Computed values

Within hybrid DFT (HSE06), a La-for-Zr substitution complexed with a Ta-for-Hf substitution in ordered Hf₀.₅Zr₀.₅O₂ (Pc, No. 7) (polar orthorhombic phase, Hf and Zr in alternate (001) planes, charge -1, spin 1/2, about C1 symmetry, nucleus: Zr with 7 O at 2.04 to 2.26 Å, 3.45 Å from the atom with the most spin) (remark: hardly checked against measurements for such a metal; the isotropic part is numerically unsure by about 3 MHz; the isotropic part lacks core polarization) is found to have a ⁹¹Zr principal hyperfine coupling constant of smallest magnitude of -6.27 MHz, an intermediate-magnitude principal value of the ⁹¹Zr hyperfine tensor of -6.67 MHz and a zirconium-91 principal hyperfine coupling (largest in magnitude) of -7.66 MHz. An Al-for-Zr substitution complexed with an Y-for-Zr substitution in monoclinic ZrO₂ (P2₁/c, No. 14) (charge -1, spin 1/2, about C1 symmetry, nucleus: Zr with 7 O at 2.03 to 2.33 Å, 3.72 Å from the atom with the most spin) was studied in hybrid DFT (HSE06) (remark: this charge is never the stable one; the isotropic part is numerically unsure by about 3 MHz; the isotropic part lacks core polarization), where its ⁹¹Zr principal hyperfine coupling constant of smallest magnitude equals -1.07 MHz, its intermediate-magnitude principal value of the ⁹¹Zr hyperfine tensor equals 2.35 MHz and its zirconium-91 principal hyperfine coupling (largest in magnitude) equals 2.73 MHz.